First-principles data

Pt₂Pd₂Cd (No. 71) was studied in DFT-HSE06, where its calculated band gap equals 0.00 eV.
ordered Al₀.₅In₀.₅Pt (No. 63) (lattice parameters set to MgPt₂In values) was studied in DFT (LDA), where its calculated band gap equals 0.00 eV.
HfPt₃S₈ (No. 164) was studied in rVV10, where its calculated band gap equals 0.32 eV.
Within GW (G₀W₀@r2SCAN), BaVPO₆ (No. 149) (lattice parameters set to BaVAsO₆ values) is found to have a calculated band gap of 2.92 eV.
Y6InBiO2 (Fm-3m) (-0.5% uniaxial strain along [110]) was studied in DFT-HSE06, where its calculated band gap equals 0.00 eV.
Within evGW0@r2SCAN, Ag₂MgGeSe₂Te₂ (No. 5) (lattice parameters set to Ag₂CdGeSe₂Te₂ values) is found to have a calculated band gap of 1.00 eV.
ilmenite-type ZnSiO₃ (No. 148) (-1.5% [1-100] uniaxial strain) was studied in DFT-HSE06, where its calculated band gap equals 5.95 eV.
ordered FeAl₁.₅Ga₀.₅ (No. 5) ((001) plane strained biaxially by -0.5%) was studied in MN15, where its calculated band gap equals 2.01 eV.
Ba2CuNiO4 (C2/m) (-2% biaxial strain in the (001) plane) was studied in DFT-HSE06, where its calculated band gap equals 2.91 eV.
MnFeSn₂ (No. 225) was studied in PBEsol+DMFT, where its calculated band gap equals 0.00 eV.
YZn5Sb (P4/mmm) was studied in sX-LDA, where its calculated band gap equals 0.00 eV.
GeSi₂ (No. 164) was studied in DFT-HSE06, where its calculated band gap equals 1.11 eV.
Within rSCAN, PtAl₃ (No. 59) is found to have a calculated band gap of 0.00 eV.
Within DFT-r2SCAN, SrMg₂SnSi (No. 107) is found to have a calculated band gap of 0.00 eV.
TiSn₃S₃Se₅ (No. 156) (+1.6% strain along [1-100], no Poisson relaxation) was studied in HSE06+D3(BJ) (remark: doubtful: the cells may differ in a second way, such as a distortion that only some of them made, so their differences needn't come from the stated change), where its calculated band gap equals 0.99 eV.
Within DD-r2SCANH, Ca₂VAsO₇ (No. 8) (+0.5% [100] uniaxial strain) is found to have a calculated band gap of 6.98 eV.